Relaxed structures from a DFT study of B on C's site next to Si on C's site in C (Fd-3m)

They can include metastable forms, forms that only their symmetry keeps from distorting, and reference structures, such as a clean host or a free molecule. Many lattices were held, and may come from another functional. Learned potentials proposed many of the starting structures, and made any amorphous part.

A supercell with the defect (1 B, 214 C and 1 Si atoms, charge +1), relaxed in r2SCAN:
216
Lattice="0 0 10.6793 0 -10.6793 0 10.6793 0 0" pbc="T T T"
C 0.43 -10.251 0.442
C 4.003 -10.24 0.446
C 7.571 -10.241 0.447
C 2.179 -8.5 0.432
C 9.342 -8.458 0.445
C 0.438 -6.677 0.442
C 7.571 -6.673 0.446
C 2.211 -4.881 0.37
C 9.346 -4.893 0.443
C 5.83 -4.849 0.432
C 0.439 -3.109 0.434
C 4.008 -3.108 0.442
C 7.581 -3.1 0.442
C 2.223 -1.336 0.443
C 5.788 -1.332 0.445
C 9.345 -1.335 0.442
C 5.805 -8.475 0.457
Si 3.981 -6.651 0.468
C 3.113 -9.359 1.336
C 6.69 -9.36 1.341
C 10.226 -9.355 1.335
C 1.31 -7.59 1.335
C 8.457 -7.567 1.336
C 6.689 -5.783 1.337
C 10.231 -5.787 1.332
C 1.311 -3.98 1.349
C 4.92 -3.979 1.335
C 8.46 -4.001 1.334
C 3.117 -2.221 1.332
C 6.685 -2.216 1.335
C 10.232 -2.222 1.335
C 1.331 -0.451 1.334
C 4.897 -0.448 1.336
C 8.458 -0.449 1.335
C 4.977 -7.647 1.467
B 2.88 -5.549 1.57
C 2.223 -10.243 2.227
C 5.79 -10.245 2.232
C 9.343 -10.24 2.226
C 0.432 -8.47 2.226
C 7.575 -8.459 2.232
C 2.211 -6.75 2.238
C 9.346 -6.677 2.226
C 0.437 -4.894 2.225
C 4.079 -4.881 2.238
C 7.573 -4.892 2.227
C 2.224 -3.107 2.226
C 5.8 -3.102 2.225
C 9.346 -3.114 2.224
C 0.444 -1.337 2.224
C 4.007 -1.336 2.226
C 7.57 -1.334 2.226
C 4.017 -8.5 2.27
C 5.83 -6.687 2.27
C 1.333 -9.353 3.117
C 4.898 -9.374 3.144
C 8.458 -9.349 3.118
C 3.115 -7.59 3.14
C 6.704 -7.568 3.144
C 10.231 -7.571 3.116
C 1.311 -5.77 3.139
C 4.92 -5.785 3.14
C 8.46 -5.786 3.118
C 3.1 -3.98 3.139
C 6.683 -4.003 3.117
C 10.229 -4.001 3.118
C 1.331 -2.219 3.118
C 4.901 -2.221 3.116
C 8.457 -2.224 3.115
C 3.116 -0.45 3.118
C 6.68 -0.449 3.118
C 10.234 -0.447 3.115
C 4.008 -10.251 4.02
C 0.444 -10.24 4.005
C 7.567 -10.237 4.008
C 2.224 -8.47 4.018
C 5.792 -8.462 4.018
C 9.345 -8.459 4.008
C 0.439 -6.686 4.011
C 4.008 -6.677 4.011
C 7.581 -6.678 4.02
C 2.224 -4.894 4.012
C 5.8 -4.894 4.017
C 9.346 -4.895 4.006
C 0.446 -3.115 4.004
C 4.016 -3.109 4.011
C 7.57 -3.114 4.005
C 2.225 -1.337 4.006
C 5.789 -1.336 4.008
C 9.346 -1.336 4.005
C 3.115 -9.355 4.903
C 6.678 -9.348 4.902
C 10.234 -9.348 4.895
C 1.334 -7.571 4.898
C 4.898 -7.568 4.901
C 8.461 -7.566 4.901
C 3.117 -5.787 4.898
C 6.685 -5.784 4.903
C 10.232 -5.784 4.897
C 1.331 -4.001 4.9
C 4.901 -4.004 4.898
C 8.457 -4.004 4.895
C 3.114 -2.222 4.897
C 6.678 -2.225 4.895
C 10.234 -2.224 4.895
C 4.897 -0.451 4.902
C 1.334 -0.447 4.895
C 8.456 -0.446 4.896
C 2.224 -10.24 5.785
C 5.787 -10.236 5.788
C 9.344 -10.236 5.785
C 0.441 -8.459 5.784
C 4.005 -8.458 5.787
C 7.566 -8.456 5.788
C 2.223 -6.677 5.783
C 5.788 -6.675 5.787
C 9.345 -6.677 5.784
C 0.444 -4.895 5.783
C 4.007 -4.893 5.783
C 7.57 -4.893 5.785
C 2.225 -3.114 5.783
C 5.789 -3.111 5.784
C 9.346 -3.115 5.783
C 0.445 -1.336 5.783
C 4.007 -1.335 5.784
C 7.566 -1.334 5.785
C 1.331 -9.35 6.67
C 4.894 -9.346 6.676
C 8.453 -9.345 6.676
C 3.113 -7.567 6.671
C 6.676 -7.564 6.676
C 10.227 -7.566 6.668
C 1.331 -5.786 6.669
C 4.897 -5.783 6.672
C 8.458 -5.784 6.671
C 3.116 -4.001 6.669
C 6.68 -4.001 6.67
C 10.234 -4.004 6.672
C 1.334 -2.224 6.672
C 4.897 -2.218 6.668
C 8.456 -2.224 6.673
C 3.114 -0.449 6.67
C 6.676 -0.443 6.676
C 10.233 -0.446 6.673
C 0.43 -6.678 7.548
C 4.008 -3.1 7.548
C 0.442 -10.237 7.562
C 4.003 -10.241 7.557
C 7.564 -10.233 7.565
C 2.218 -8.459 7.554
C 5.784 -8.454 7.565
C 9.34 -8.456 7.562
C 4.003 -6.673 7.558
C 7.571 -6.672 7.557
C 2.223 -4.892 7.556
C 5.79 -4.887 7.554
C 9.343 -4.893 7.558
C 0.444 -3.114 7.559
C 7.567 -3.111 7.562
C 2.223 -1.334 7.558
C 5.787 -1.331 7.562
C 9.344 -1.334 7.562
C 3.109 -9.36 8.439
C 1.306 -7.568 8.425
C 3.113 -5.783 8.44
C 6.69 -5.779 8.439
C 10.226 -5.784 8.444
C 1.333 -4.003 8.446
C 4.898 -3.976 8.424
C 8.458 -4.001 8.449
C 3.115 -2.216 8.444
C 1.331 -0.449 8.449
C 6.672 -9.342 8.457
C 10.227 -9.348 8.451
C 4.889 -7.559 8.453
C 8.453 -7.564 8.453
C 6.678 -2.217 8.451
C 10.234 -2.225 8.45
C 4.894 -0.443 8.453
C 8.453 -0.443 8.453
C 2.218 -10.245 9.339
C 5.784 -10.233 9.345
C 9.34 -10.236 9.342
C 0.432 -8.462 9.337
C 3.993 -8.475 9.324
C 7.563 -8.454 9.345
C 2.179 -6.687 9.298
C 5.805 -6.662 9.324
C 9.342 -6.675 9.341
C 0.432 -4.894 9.328
C 7.575 -4.887 9.339
C 4.017 -4.849 9.298
C 2.224 -3.102 9.328
C 5.792 -3.102 9.337
C 9.345 -3.111 9.339
C 0.441 -1.336 9.34
C 4.005 -1.332 9.341
C 7.567 -1.331 9.342
C 1.306 -9.374 10.231
C 4.889 -9.346 10.24
C 8.453 -9.346 10.235
C 2.982 -7.647 10.152
C 6.676 -7.559 10.24
C 10.228 -7.568 10.23
C 1.31 -5.784 10.209
C 8.457 -5.783 10.231
C 4.977 -5.652 10.152
C 3.115 -3.979 10.209
C 6.704 -3.976 10.231
C 10.231 -4.004 10.228
C 1.334 -2.221 10.227
C 4.898 -2.218 10.23
C 8.461 -2.218 10.232
C 10.227 -0.451 10.232
C 3.113 -0.448 10.231
C 6.676 -0.443 10.235
